Simulation summary

Hf4S5Te3 [Pm] (+1.6% uniaxial strain along [100], other dimensions held) was studied in rVV10, where its lowest ω_opt(Γ) (< 0 if imaginary) equals 17.18 1/cm.

Within HSE, Ga5FeLa [#123] (remark: not the ground state; doubtful) is found to have a lowest ω_opt(Γ) (< 0 if imaginary) of 52.08 1/cm.

Within LDA, LaAsO3 [#160] is found to have a lowest ω_opt(Γ) (< 0 if imaginary) of 111.4 1/cm, a ⟨ε∞⟩ of 3.611, a mean long-wavelength refractive index of 1.900 and an extraordinary minus ordinary refractive index of -0.081.

Within PET-OMAD-S (machine-learned potential), CaLi2Na2P2 [#166] is found to have a lowest ω_opt(Γ) (< 0 if imaginary) of 134.9 1/cm.

SrKCO3F [#187] (-1% (0001) biaxial strain) was studied in GGA-PBEsol, where its lowest ω_opt(Γ) (< 0 if imaginary) equals 70.67 1/cm.

cadmium cyanamide [#122] (-0.75% (100) biaxial strain) was studied in PET-OMAD-S+D3(BJ) (machine-learned potential), where its lowest ω_opt(Γ) (< 0 if imaginary) equals 20.36 1/cm.

K2Li2ZrTe4 [C222] was studied in r²SCAN, where its lowest ω_opt(Γ) (< 0 if imaginary) equals 32.51 1/cm, its ⟨ε∞⟩ equals 4.575 and its mean long-wavelength refractive index equals 2.139.

CrTaC [#156] (+1.5% (11-20) biaxial strain) was studied in PET-OMat-S (machine-learned potential), where its lowest ω_opt(Γ) (< 0 if imaginary) equals 157.7 1/cm.

TiRu7 [Cmm2] was studied in GGA-PBEsol, where its lowest ω_opt(Γ) (< 0 if imaginary) equals 122.9 1/cm, its λ equals 0.693 and its electron MFP at 300 K equals 3.565 nm.

Be2Mg2SeTe3 [P-4m2] was studied in MACE-MPA-0+D3(BJ) (machine-learned potential), where its lowest ω_opt(Γ) (< 0 if imaginary) equals 23.98 1/cm.

Within r²SCAN, AgMgF4 [#14] is found to have a lowest ω_opt(Γ) (< 0 if imaginary) of 42.32 1/cm.

GaGeP [#156] was studied in HSE, where its lowest ω_opt(Γ) (< 0 if imaginary) equals 67.28 1/cm.

Ca2SrAs2 [#164] (-1.2% (0001) biaxial strain) was studied in r²SCAN+D3(BJ)-ATM, where its lowest ω_opt(Γ) (< 0 if imaginary) equals 99.86 1/cm, its ⟨ε∞⟩ equals 6.414, its mean long-wavelength refractive index equals 2.533 and its extraordinary minus ordinary refractive index equals 0.074.

RhY2Si2 [#127] was studied in GGA-PBEsol, where its lowest ω_opt(Γ) (< 0 if imaginary) equals 30.97 1/cm.

Within GGA-PBEsol, In2B4As3Bi3 [#156] is found to have a lowest ω_opt(Γ) (< 0 if imaginary) of 29.01 1/cm.

Within SevenNet-0 (machine-learned potential), TlSc2O4F [#12] is found to have a lowest ω_opt(Γ) (< 0 if imaginary) of -165.2 1/cm.